Computed values

Crystal	Space group	Case	experimental value	Theory	Remark	Result
ordered Ga0.6Al0.4Sb (11-20) surface	R3m	6.6 Å thick	Ga0.6Al0.4Sb (alloy, F-43m): band gap 1.16 eV (300 K, cast ingot, p-type 8.6e17 to 2.8e18 cm-3, optical)	DFT-PBE	doubtful: the gap is so narrow that the bands may be crossed or inverted	computed bandgap energy 0.10 eV
ScSbSTe2	R3m	isolated sheet, 1L	-	DFT-PBEsol	-	computed bandgap energy 0.67 eV
ordered Si1.5Ge0.5C	Imm2	-	-	DFT-PBE	-	electronic density of states near the Fermi level (within about 0.2 eV) 0.131 states/eV per atom
bismuth arsenide (100) surface	C2/m	14.4 Å thick	-	DFT-PBE	-	workfunction 4.24 eV
SrMg2FeH8	P-3m1	(10-10) surface, 3.9 Å film	-	DFT-PBE	doubtful	surface energy σ 0.49 J/m^2
AuPd	Pm-3m	-	-	DFT-PBE	-	density 15.11 g/cc; average nearest-neighbor distance 2.787 Å; mean interatomic distance between gold and its 8 nearest neighbouring atoms 2.787 Å; mean interatomic distance between palladium and its 8 nearest neighbouring atoms 2.787 Å
ordered Ga0.5Al1.5O3	R3	Zn substituting for Al (site 1 of 3), 1 of 12 replaced	-	DFT-PBEsol	-	M_tot per cell 0.999 μ_B; maximum spin magnetic moment on a single atom 0.116 μ_B
HfO2	-	(100) film, about 8 Å thick	-	DFT-r2SCAN	-	ionization energy 7.50 eV